Relaxed structures from a DFT study of a Si vacancy near the interface of Si3N4 on Si(111)

They can include metastable forms and reference structures, such as a clean host or a free molecule. Learned potentials proposed many of the starting structures, and made any amorphous part.

A periodic cell (H25N83Si171, charge +1, net moment 1 μB), relaxed in r2SCAN:
279
Lattice="11.5491 0 0 0 13.3358 0 -0.9832 0.6514 26.3475" pbc="T T T"
Si 1.612 3.401 0.489
Si 7.426 6.51 0.459
Si 11.136 6.686 0.473
Si 3.615 6.937 0.576
Si 11.225 0.323 0.735
Si 5.277 3.61 0.696
Si 1.792 10.189 0.669
Si 5.696 10.225 0.719
Si 3.492 0.199 0.767
Si 9.329 10.252 0.938
Si 9.352 3.389 1
Si 7.492 0.199 1.15
Si 1.645 5.702 1.193
Si 11.324 9.009 1.275
Si 7.483 8.868 1.392
Si 5.444 5.767 1.538
Si 3.697 9.119 1.474
Si 1.581 12.409 1.503
Si 3.49 2.396 1.572
Si 7.267 2.491 1.621
Si 9.326 5.665 1.609
Si 5.469 12.423 1.56
Si 11.336 2.424 1.727
Si 9.438 12.439 1.812
Si 1.7 5.721 3.696
Si 11.352 9.044 3.738
Si 7.475 9.007 3.8
Si 3.664 9.096 3.847
Si 3.584 2.414 3.926
Si 5.542 5.765 3.911
Si 1.66 12.426 3.885
Si 5.509 12.438 3.908
Si 7.413 2.443 3.968
Si 11.339 2.407 4.043
Si 9.387 5.727 3.962
Si 9.453 12.421 4.097
Si 1.723 7.944 4.564
Si 9.426 7.974 4.63
Si 7.45 11.276 4.618
Si 5.508 1.315 4.74
Si 3.596 4.641 4.663
Si 11.364 4.646 4.703
Si 5.553 7.979 4.687
Si 11.361 11.243 4.711
Si 3.599 11.32 4.669
Si 1.704 1.286 4.777
Si 9.365 1.334 4.776
Si 7.449 4.644 4.76
Si 1.74 7.965 6.967
Si 5.559 7.988 7.041
Si 9.423 7.974 6.992
Si 7.457 11.312 6.997
Si 3.634 11.354 7.035
Si 1.729 1.311 7.134
Si 5.554 1.323 7.099
Si 9.392 1.318 7.132
Si -0.172 4.628 7.091
Si 3.64 4.63 7.063
Si 7.5 4.639 7.12
Si -0.189 11.314 7.059
Si 9.398 10.207 7.734
Si 3.648 6.847 7.82
Si -0.189 6.866 7.772
Si 7.484 6.88 7.81
Si 1.735 10.207 7.78
Si 5.541 10.219 7.816
Si -0.209 0.219 7.898
Si 3.653 0.228 7.927
Si 5.572 3.535 7.921
Si 9.436 3.525 7.928
Si 7.455 13.525 7.894
Si 1.749 3.52 7.962
Si -0.184 6.872 10.112
Si 9.408 10.222 10.058
Si 1.75 10.266 10.116
Si 3.677 6.828 10.187
Si 7.49 6.887 10.156
Si 5.548 10.216 10.174
Si -0.187 0.269 10.284
Si 3.7 0.266 10.31
Si 9.469 3.509 10.318
Si 5.691 3.563 10.323
Si 7.462 13.536 10.288
Si 1.794 3.536 10.391
Si -0.191 9.126 10.743
Si 9.419 5.782 10.899
Si 3.608 9.065 10.864
Si 7.501 9.114 10.868
Si 9.428 12.407 10.903
Si 1.721 5.809 11.011
Si 1.76 12.495 11.011
Si 5.623 5.788 11.106
Si 5.536 12.386 11.116
Si 7.562 2.391 11.227
Si 3.813 2.488 11.21
Si -0.152 2.472 11.254
Si -0.219 9.06 13.025
N 4.004 2.585 13.132
Si 9.408 5.838 13.215
Si 3.502 9.062 13.174
Si 7.411 9.117 13.186
Si 9.405 12.339 13.217
H 3.107 2.129 13.418
Si 1.825 5.732 13.373
Si 1.694 12.523 13.382
Si 5.651 5.728 13.533
Si 5.369 12.4 13.52
Si 7.502 2.368 13.711
Si -0.223 2.578 13.737
Si 9.393 8.085 13.905
Si -0.179 11.237 13.925
Si 3.753 4.343 13.963
Si 5.447 8.096 14.026
Si 7.433 11.313 14.037
Si 1.588 8.017 14.116
Si 5.335 1.368 14.222
Si 3.398 11.136 14.217
Si 9.553 1.048 14.326
Si -0.218 5.037 14.26
Si 7.676 4.7 14.354
Si 1.489 1.215 14.665
N 3.44 3.802 15.546
H 7.619 11.097 15.503
N 9.707 8.239 15.62
N 5.409 8.699 15.644
N 0.129 11.168 15.657
N 1.068 8.401 15.828
N 3.008 10.45 15.839
N 4.681 1.235 15.908
N -0.537 5.864 15.865
N 9.852 13.554 15.874
H 9.399 9.124 16.012
Si 3.194 2.157 16.14
N 8.056 4.875 16.064
H 6.174 8.38 16.235
Si -0.408 7.612 16.348
H 7.925 2.01 16.426
Si 1.337 10.087 16.35
N 6.977 2.318 16.604
H -0.391 3.142 16.636
Si 4.309 9.565 16.642
Si 9.69 5.02 16.668
Si -0.541 12.395 16.674
N 10.188 3.365 16.826
Si 5.883 1.154 17.241
Si 7.014 3.961 17.208
Si 3.894 4.318 17.167
N 7.031 13.019 17.204
Si 8.78 13.274 17.203
N 5.496 4.541 17.414
H 3.21 7.627 17.491
H 8.204 7.83 17.542
H 1.888 5.451 17.621
H 3.51 12.386 17.58
N 3.101 2.776 17.75
N 5.221 10.564 17.684
N 9.708 11.881 17.689
N 0.708 13.043 17.701
N 3.648 8.495 17.787
H 0.574 0.665 18.003
N 2.841 5.459 17.97
N 0.987 10.399 18.042
Si 6.606 11.51 18.019
N 10.848 8.14 18.072
N 9.586 5.788 18.201
Si 9.592 2.717 18.29
N 9.296 1.047 18.397
Si 9.283 7.416 18.431
N 7.848 10.362 18.524
N 3.228 12.143 18.524
N 8.093 3.601 18.591
Si 1.564 11.93 18.719
N 5.058 1.412 18.901
H 10.135 5.366 18.943
H 0.137 3.463 19.142
Si 0.087 9.331 19.061
Si 4.465 11.151 19.197
Si 9.245 11.198 19.158
Si 3.666 2.512 19.342
Si 4.425 8.36 19.295
N -0.655 2.897 19.419
N 6.119 8.111 19.355
H 7.264 1.03 19.502
N 5.896 12.081 19.462
Si 3.023 5.548 19.683
Si 7.332 9.252 19.672
Si 8.633 0.661 19.927
H 1.663 1.454 19.946
N 8.463 7.77 20.005
N 10.339 10.142 20.023
Si 7.739 4.181 20.138
N 3.682 7.084 20.102
Si 5.558 13.61 20.114
N 4.004 4.12 20.181
N 6.544 5.414 20.232
N 4.13 9.795 20.266
N 8.583 12.325 20.312
N 2.393 1.957 20.445
N 1.183 8.989 20.368
N 1.493 11.957 20.449
N 1.49 6.096 20.506
Si 6.804 7.005 20.46
Si 2.196 7.662 20.824
H 9.056 7.877 20.836
N 9.231 4.521 20.915
Si 10.332 3.157 20.999
N 9.113 1.821 21.121
N 6.725 3.245 21.198
Si 5.442 4.399 21.169
N 7.193 9.927 21.212
N 4.35 12.94 21.218
Si 1.355 10.479 21.383
N 6.515 0.687 21.533
Si 2.759 12.497 21.615
Si 7.736 11.535 21.713
N 0.304 3.906 21.764
Si 10.209 10.092 21.8
Si 0.636 5.566 21.884
Si 7.562 1.976 21.955
Si 3.765 9.632 22.036
N 6.509 7.348 22.134
Si 2.05 1.959 22.18
N 2.74 10.922 22.34
N 2.742 8.228 22.368
Si 9.392 5.036 22.507
N 10.681 6.199 22.513
N 0.146 10.429 22.531
Si 5.464 13.14 22.533
Si 6.597 8.969 22.551
N 9.115 11.164 22.605
N 2.407 13.676 22.745
N 5.144 4.983 22.829
N 9.598 8.692 22.767
N 6.519 11.904 22.983
H 2.586 5.472 23.072
N 5.075 9.551 23.069
N 0.583 1.921 23.18
N 3.307 2.697 23.217
N 8.025 5.497 23.316
N 1.668 5.875 23.262
N 9.924 3.603 23.377
Si 6.424 6.1 23.376
Si 0.078 3.526 23.476
N 7.783 1.907 23.65
Si 10.473 7.466 23.654
Si 1.97 7.53 23.772
Si 8.901 9.923 23.802
Si 3.278 1.079 24.008
Si 4.364 3.855 23.981
N 4.941 13.905 23.983
N 0.421 8.196 24.131
N 7.281 9.543 24.082
Si 5.939 10.669 24.064
Si 0.195 9.937 24.19
Si 6.331 1.524 24.547
Si 9.1 2.666 24.575
Si 0.573 1.714 24.891
N 5.572 2.983 24.854
N 10.174 10.166 24.913
Si 8.333 5.7 24.998
H 3.904 7.956 24.964
H 2.046 11.165 24.98
N 9.668 6.869 25.133
N 0.614 3.497 25.153
H 6.25 3.657 25.209
N 6.709 6.447 25.15
N 2.956 7.657 25.174
H 4.933 12.268 25.212
N 10.336 1.471 25.349
H 3.34 5.563 25.315
N 1.142 10.821 25.279
H 10.138 11.095 25.317
N 2.155 1.003 25.374
N 3.859 4.695 25.38
N 5.06 11.268 25.377
N 8.531 4.035 25.593
H 7.656 13.339 25.598
H 8.156 11.297 25.848
N 7.05 0.772 25.855

A periodic cell (H25N83Si171, charge +1, net moment 1 μB), relaxed in r2SCAN:
279
Lattice="11.5491 0 0 0 13.3358 0 -0.9832 0.6514 26.3475" pbc="T T T"
Si 7.422 6.509 0.446
Si 1.605 3.393 0.49
Si 11.131 6.689 0.472
Si 3.609 6.926 0.571
Si 11.213 0.313 0.723
Si 5.268 3.606 0.697
Si 1.789 10.182 0.656
Si 5.689 10.216 0.709
Si 3.484 0.19 0.773
Si 9.313 10.239 0.924
Si 9.332 3.392 0.999
Si 7.489 0.191 1.143
Si 1.636 5.691 1.184
Si 11.313 9.004 1.257
Si 7.471 8.857 1.395
Si 5.444 5.765 1.534
Si 3.692 9.101 1.46
Si 1.568 12.397 1.494
Si 3.482 2.39 1.574
Si 7.252 2.484 1.615
Si 9.308 5.671 1.606
Si 5.465 12.415 1.55
Si 11.318 2.415 1.715
Si 9.428 12.42 1.805
Si 1.636 5.68 3.663
Si 11.297 9.001 3.715
Si 3.615 9.04 3.812
Si 7.423 8.978 3.795
Si 3.53 2.382 3.914
Si 5.483 5.74 3.894
Si 9.29 5.706 3.942
Si 1.601 12.381 3.859
Si 5.462 12.406 3.89
Si 7.356 2.417 3.95
Si 11.268 2.376 4.019
Si 9.398 12.384 4.084
Si 1.669 7.893 4.533
Si 3.538 4.615 4.636
Si 11.265 4.631 4.637
Si 9.37 7.944 4.634
Si 7.398 11.243 4.616
Si 3.55 11.258 4.604
Si 1.639 1.247 4.729
Si 5.462 1.285 4.72
Si 5.504 7.948 4.689
Si 11.306 11.195 4.69
Si 9.3 1.298 4.761
Si 7.364 4.608 4.767
Si 1.657 7.881 6.922
Si 3.558 11.247 6.94
Si 3.538 4.581 7.019
Si 11.202 4.605 6.989
Si 5.482 7.939 7.041
Si 9.331 7.921 6.997
Si 11.279 11.245 7.027
Si 7.377 11.267 6.991
Si 1.629 1.254 7.063
Si 5.471 1.273 7.066
Si 9.295 1.268 7.108
Si 7.343 4.574 7.128
Si 1.663 10.112 7.705
Si 9.317 10.155 7.734
Si 1.572 3.512 7.765
Si -0.275 6.812 7.762
Si 3.571 6.789 7.808
Si 7.393 6.816 7.827
Si 5.467 10.171 7.816
Si 3.569 13.447 7.755
Si 11.251 13.491 7.842
Si 9.293 3.481 7.895
Si 7.368 13.478 7.893
Si 5.416 3.456 7.974
Si 1.653 10.106 10.021
Si 1.49 3.524 10.099
Si -0.281 6.787 10.108
Si 9.308 10.152 10.057
Si 3.554 13.414 10.068
Si 3.59 6.743 10.175
Si 7.36 6.791 10.177
Si 5.455 10.177 10.18
Si -0.283 13.521 10.209
Si 9.229 3.447 10.275
Si 7.354 13.479 10.289
Si 5.358 3.386 10.412
Si -0.286 9.041 10.723
Si 3.536 8.983 10.848
Si 1.663 12.309 10.84
Si 3.258 2.242 10.881
Si 9.317 5.713 10.893
Si 7.402 9.04 10.872
Si 9.341 12.353 10.893
Si 1.638 5.714 10.989
Si -0.356 2.434 11.095
Si 5.492 5.651 11.135
Si 5.413 12.371 11.11
Si 7.352 2.327 11.257
Si -0.181 9.114 13.008
Si 2.36 1.69 13.052
Si 9.4 5.839 13.206
Si 3.512 9.034 13.162
Si 7.396 9.091 13.194
Si 9.422 12.338 13.21
Si 1.844 12.577 13.162
Si 1.863 5.671 13.364
Si -0.005 2.566 13.515
Si 5.362 12.434 13.548
Si 5.593 5.631 13.567
Si 7.464 2.337 13.751
N 3.836 2.375 13.807
Si 9.425 8.111 13.886
Si -0.076 11.348 13.871
Si 5.439 8.036 14.037
Si 7.433 11.311 14.016
Si 3.735 4.181 14.143
Si 1.608 8.001 14.086
Si -0.194 5.042 14.2
Si 3.444 11.124 14.169
Si 9.692 1.059 14.295
Si 5.204 1.377 14.411
Si 7.679 4.689 14.357
H 7.594 11.103 15.488
N 9.732 8.247 15.604
N 0.205 11.22 15.603
N 5.398 8.657 15.651
N 3.421 3.941 15.782
N -0.51 5.877 15.816
N 1.093 8.42 15.797
N 3.047 10.464 15.81
H 2.058 1.581 15.896
N 9.944 13.584 15.863
H 9.42 9.13 15.999
N 4.699 1.232 16.126
N 8.084 4.893 16.061
Si 3.284 2.273 16.349
Si -0.376 7.623 16.322
H 6.139 8.296 16.251
Si 1.378 10.112 16.316
H 7.943 2.065 16.436
H -0.366 3.151 16.565
Si 9.726 5.043 16.634
Si 4.34 9.583 16.642
N 7.006 2.365 16.672
Si -0.47 12.414 16.661
N 10.23 3.391 16.804
N 7.108 13.057 17.242
Si 8.859 13.306 17.196
Si 7.065 4.011 17.251
Si 3.97 4.431 17.337
Si 5.949 1.19 17.352
N 5.584 4.646 17.526
H 3.238 7.666 17.531
H 8.234 7.857 17.536
H 3.57 12.461 17.596
H 1.957 5.477 17.736
N 5.271 10.591 17.671
N 9.773 11.9 17.672
N 0.774 13.063 17.681
N 3.677 8.538 17.816
H 0.742 0.715 17.892
N 3.202 2.899 17.941
N 1.021 10.432 18.015
Si 6.658 11.541 18.021
N 2.902 5.572 18.092
N -0.66 8.167 18.054
N 9.638 5.819 18.168
Si 9.659 2.751 18.279
N 9.375 1.079 18.394
Si 9.323 7.444 18.412
N 7.896 10.389 18.522
N 3.279 12.173 18.526
N 8.172 3.638 18.613
Si 1.614 11.962 18.707
H 10.228 5.413 18.887
N 5.143 1.466 19.017
Si 0.131 9.36 19.042
H 0.193 3.532 19.126
Si 9.297 11.224 19.143
Si 4.509 11.172 19.183
Si 4.463 8.393 19.32
N -0.582 2.944 19.405
N 6.16 8.134 19.362
H 7.347 1.084 19.538
Si 3.76 2.564 19.478
N 5.936 12.103 19.468
Si 7.376 9.279 19.668
Si 3.081 5.598 19.792
Si 8.713 0.689 19.923
H 1.649 1.704 19.941
N 8.509 7.796 19.995
N 10.382 10.164 20.014
Si 7.801 4.197 20.157
N 3.736 7.142 20.18
Si 5.612 13.614 20.162
N 4.064 4.172 20.296
N 6.616 5.434 20.281
N 4.174 9.836 20.277
N 8.641 12.352 20.301
N 1.225 9.028 20.358
N 1.54 11.987 20.443
N 2.444 1.976 20.515
Si 6.856 7.033 20.465
N 1.534 6.138 20.566
H 9.109 7.899 20.822
N 9.29 4.543 20.931
Si 2.224 7.712 20.852
Si 10.395 3.191 20.982
N 9.195 1.843 21.132
N 6.788 3.255 21.223
Si 5.52 4.429 21.222
N 7.229 9.96 21.208
N 4.402 12.977 21.261
Si 1.392 10.515 21.377
N 6.603 0.667 21.566
Si 2.8 12.529 21.618
Si 7.77 11.577 21.706
N 0.34 3.933 21.789
Si 10.242 10.12 21.789
Si 0.669 5.595 21.925
Si 7.634 1.982 21.962
Si 3.796 9.667 22.045
N 6.553 7.377 22.137
Si 2.083 1.958 22.22
N 2.772 10.956 22.345
N 2.747 8.281 22.399
Si 9.432 5.054 22.523
N -0.838 6.226 22.533
Si 6.631 8.998 22.543
N 0.178 10.453 22.524
N 9.149 11.193 22.597
Si 5.517 13.155 22.569
N 9.63 8.721 22.766
N 2.444 13.679 22.781
N 5.195 5.007 22.867
N 6.559 11.911 23.011
H 2.606 5.494 23.13
N 5.107 9.565 23.073
N 0.603 1.925 23.189
N 3.341 2.704 23.255
N 8.057 5.521 23.319
N 1.688 5.9 23.31
N 9.958 3.641 23.42
Si 6.461 6.135 23.38
Si 0.103 3.531 23.488
N 7.826 1.924 23.662
Si 10.491 7.495 23.661
Si 1.984 7.563 23.788
Si 8.928 9.953 23.793
Si 3.318 1.084 24.034
Si 4.4 3.87 23.997
N 4.985 13.925 24.012
N 7.315 9.554 24.084
Si 5.97 10.673 24.073
N 0.434 8.225 24.151
Si 0.214 9.966 24.18
Si 6.371 1.552 24.556
Si 9.127 2.688 24.587
Si 0.593 1.712 24.896
N 5.616 3.011 24.873
N 10.195 10.206 24.911
Si 8.351 5.716 24.999
H 3.917 7.99 24.985
H 2.062 11.199 24.983
N 6.727 6.466 25.149
N 9.679 6.888 25.137
N 0.639 3.491 25.165
H 6.302 3.689 25.204
N 2.974 7.67 25.186
H 4.96 12.272 25.221
H 3.337 5.563 25.318
N 1.16 10.844 25.275
H 10.161 11.145 25.294
N 2.17 0.999 25.386
N 10.352 1.476 25.352
N 3.866 4.702 25.389
N 5.075 11.269 25.38
N 8.532 4.051 25.602
H 7.675 13.348 25.597
H 8.134 11.283 25.838
N 7.086 0.792 25.863

A periodic cell (H25N83Si171), relaxed in r2SCAN:
279
Lattice="11.5491 0 0 0 13.3358 0 -0.9832 0.6514 26.3475" pbc="T T T"
Si 1.615 3.392 0.493
Si 7.433 6.509 0.462
Si 11.143 6.684 0.475
Si 3.62 6.917 0.569
Si 11.231 0.312 0.733
Si 5.282 3.598 0.711
Si 1.797 10.179 0.665
Si 5.695 10.209 0.718
Si 3.497 0.19 0.785
Si 9.327 10.236 0.932
Si 9.35 3.388 1.005
Si 7.505 0.188 1.148
Si 1.645 5.686 1.187
Si 11.322 8.998 1.271
Si 7.48 8.854 1.396
Si 5.45 5.758 1.537
Si 3.694 9.091 1.456
Si 1.579 12.393 1.498
Si 5.478 12.409 1.547
Si 3.489 2.386 1.58
Si 7.268 2.478 1.614
Si 9.324 5.663 1.609
Si 11.329 2.411 1.723
Si 9.442 12.418 1.81
Si 1.672 5.676 3.676
Si 11.324 9.004 3.728
Si 3.64 9.034 3.813
Si 7.452 8.974 3.801
Si 3.565 2.382 3.922
Si 5.521 5.735 3.901
Si 1.635 12.385 3.869
Si 5.495 12.402 3.888
Si 7.398 2.413 3.951
Si 11.311 2.374 4.033
Si 9.35 5.7 3.955
Si 9.432 12.385 4.091
Si 1.691 7.89 4.537
Si 3.574 4.61 4.643
Si 9.396 7.939 4.638
Si 7.428 11.24 4.611
Si 3.58 11.253 4.596
Si 1.676 1.248 4.748
Si 5.498 1.28 4.71
Si 11.318 4.617 4.676
Si 5.527 7.942 4.684
Si 11.335 11.2 4.696
Si 9.339 1.297 4.767
Si 7.415 4.607 4.756
Si 1.687 7.883 6.929
Si 3.601 11.242 6.933
Si -0.254 4.588 7.048
Si 3.6 4.581 7.03
Si 5.513 7.935 7.037
Si 9.367 7.924 7.005
Si -0.229 11.254 7.036
Si 7.419 11.265 6.987
Si 1.692 1.255 7.09
Si 5.532 1.27 7.056
Si 9.352 1.268 7.12
Si 7.429 4.58 7.114
Si 1.697 10.116 7.7
Si 9.353 10.16 7.733
Si 3.631 13.437 7.75
Si -0.246 6.811 7.775
Si 3.597 6.79 7.805
Si 7.422 6.817 7.817
Si 5.504 10.166 7.802
Si 1.674 3.495 7.858
Si 5.504 3.464 7.928
Si 9.364 3.476 7.916
Si -0.243 13.497 7.859
Si 7.418 13.473 7.887
Si 1.7 10.127 10.017
Si -0.255 6.795 10.126
Si 9.352 10.166 10.059
Si 3.663 13.396 10.062
Si 1.685 3.48 10.229
Si 3.617 6.758 10.173
Si 7.383 6.79 10.167
Si 5.507 10.165 10.167
Si -0.209 13.534 10.232
Si 5.528 3.421 10.343
Si 9.347 3.448 10.306
Si 7.424 13.476 10.286
Si -0.245 9.06 10.718
Si 3.568 8.996 10.835
Si 1.741 12.329 10.838
Si 3.564 2.216 10.94
Si 9.33 5.721 10.899
Si 7.443 9.034 10.86
Si 9.405 12.366 10.901
Si 1.669 5.733 11.002
Si -0.226 2.443 11.134
Si 5.501 5.66 11.127
Si 5.497 12.337 11.118
Si 7.448 2.326 11.241
Si -0.256 9.228 12.999
Si 3.481 9.055 13.146
Si 3.02 1.533 13.152
Si 9.204 5.875 13.21
Si 7.352 9.075 13.179
Si 9.465 12.428 13.223
Si 1.922 12.612 13.155
Si 1.583 5.975 13.378
Si 0.168 2.848 13.534
Si 5.317 5.553 13.545
N 1.982 2.88 13.62
Si 5.458 12.312 13.573
Si 7.414 2.339 13.731
Si 9.366 8.146 13.874
Si -0.056 11.444 13.877
Si 5.367 7.995 14.011
Si 7.522 11.27 14.026
Si 1.509 8.179 14.084
Si 3.006 4.295 14.154
Si -0.388 5.17 14.193
Si 3.466 11.117 14.164
Si 9.758 1.149 14.336
Si 5.156 1.176 14.391
Si 7.477 4.693 14.351
H 7.685 11.048 15.498
N 9.675 8.32 15.594
N 5.376 8.65 15.622
N 0.227 11.29 15.611
N 3.344 3.772 15.727
N 10.929 5.942 15.836
N 1.032 8.482 15.814
N 3.039 10.466 15.81
N 9.941 13.604 15.882
H 2.018 1.406 15.957
N 7.982 4.896 16.046
H 9.375 9.219 15.963
N 4.646 1.138 16.133
H 6.135 8.3 16.204
H 7.872 2.041 16.349
Si -0.445 7.683 16.32
Si 1.365 10.153 16.328
Si 3.216 2.141 16.391
H -0.439 3.206 16.528
Si 9.624 5.074 16.629
Si 4.328 9.572 16.625
N 6.957 2.34 16.661
Si -0.479 12.444 16.684
N 10.159 3.428 16.793
Si 7.003 3.985 17.236
N 7.09 13.039 17.237
Si 8.837 13.306 17.193
Si 5.919 1.155 17.341
Si 3.906 4.345 17.277
N 5.507 4.588 17.502
H 3.221 7.657 17.508
H 8.204 7.908 17.545
H 3.546 12.447 17.594
H 1.898 5.452 17.712
N 5.26 10.572 17.666
N 9.754 11.902 17.674
N 0.738 13.088 17.743
N 3.664 8.525 17.798
N 3.163 2.835 17.947
H 0.634 0.718 18.023
N 2.856 5.508 18.039
N 0.999 10.447 18.026
Si 6.643 11.526 18.018
N 10.848 8.183 18.058
N 9.535 5.834 18.174
Si 9.611 2.757 18.26
N 9.345 1.082 18.391
Si 9.282 7.465 18.419
N 7.883 10.385 18.529
N 3.261 12.158 18.525
N 8.118 3.629 18.603
Si 1.595 11.97 18.731
H 10.056 5.384 18.918
N 5.128 1.446 19.018
Si 0.11 9.364 19.044
H 0.128 3.577 19.097
Si 9.282 11.226 19.146
Si 4.493 11.155 19.174
Si 4.449 8.379 19.301
N -0.619 2.954 19.378
N 6.145 8.13 19.365
H 7.321 1.073 19.534
Si 3.749 2.54 19.484
N 5.916 12.089 19.463
Si 3.06 5.574 19.745
Si 7.357 9.277 19.676
Si 8.688 0.688 19.921
H 1.622 1.751 19.951
N 8.487 7.8 20.009
N 10.37 10.17 20.02
N 3.713 7.117 20.135
Si 7.767 4.192 20.151
Si 5.601 13.598 20.166
N 4.045 4.159 20.28
N 6.585 5.431 20.273
N 4.158 9.817 20.267
N 8.626 12.351 20.306
N 1.21 9.016 20.352
N 2.437 1.951 20.526
N 1.516 6.121 20.535
Si 6.838 7.027 20.469
N 1.535 11.979 20.463
Si 2.213 7.692 20.83
H 9.089 7.903 20.834
N 9.262 4.54 20.921
Si 10.373 3.189 20.965
N 9.176 1.843 21.123
N 6.764 3.251 21.225
Si 5.494 4.426 21.221
N 7.217 9.958 21.215
N 4.396 12.965 21.271
Si 1.386 10.498 21.381
N 6.594 0.661 21.567
Si 2.797 12.512 21.636
Si 7.764 11.571 21.715
N 0.314 3.923 21.766
Si 10.235 10.115 21.794
Si 0.653 5.581 21.899
Si 7.62 1.981 21.963
Si 3.792 9.645 22.039
N 6.543 7.368 22.142
Si 2.089 1.935 22.232
N 2.769 10.932 22.348
N 2.751 8.25 22.377
Si 9.421 5.045 22.518
N 10.701 6.219 22.517
Si 6.626 8.989 22.549
N 0.173 10.442 22.526
N 9.143 11.187 22.603
Si 5.514 13.15 22.577
N 9.623 8.713 22.764
N 2.447 13.66 22.802
N 5.182 5.003 22.869
N 6.555 11.904 23.016
H 2.595 5.467 23.102
N 5.101 9.557 23.072
N 0.61 1.925 23.19
N 3.349 2.689 23.256
N 8.051 5.512 23.322
N 1.679 5.879 23.281
N 9.954 3.633 23.411
Si 6.457 6.125 23.39
Si 0.1 3.53 23.479
N 7.829 1.917 23.659
Si 10.489 7.484 23.655
Si 1.985 7.538 23.775
Si 8.925 9.942 23.798
Si 4.401 3.859 24.005
N 4.989 13.918 24.022
Si 3.322 1.075 24.051
N 0.438 8.209 24.134
N 7.309 9.546 24.085
Si 5.963 10.665 24.077
Si 0.217 9.95 24.184
Si 6.38 1.544 24.561
Si 9.133 2.682 24.59
Si 0.598 1.719 24.903
N 5.625 3.004 24.869
N 10.196 10.184 24.91
Si 8.355 5.709 25.004
H 3.923 7.946 24.969
H 2.066 11.176 24.986
N 9.685 6.88 25.133
N 0.639 3.496 25.159
H 6.307 3.681 25.209
N 6.732 6.459 25.156
N 2.974 7.644 25.172
H 4.967 12.265 25.229
H 3.337 5.544 25.329
N 1.16 10.829 25.277
H 10.162 11.111 25.317
N 2.174 1.004 25.396
N 10.36 1.475 25.353
N 3.87 4.685 25.397
N 5.072 11.26 25.382
N 8.542 4.045 25.602
H 7.692 13.345 25.599
H 8.151 11.281 25.843
N 7.101 0.788 25.864
